α-quartz O2Si, +0.8% isotropic strain within the (0001) plane by LDA → strain normal to the (0001) plane -0.177 %
ordered Sn0.5Ge2.5V2 (I-4, tetragonal) by LDA (remark: doubtful: it includes the strain energy of another functional's geometry) → formation energy 0.16 eV per atom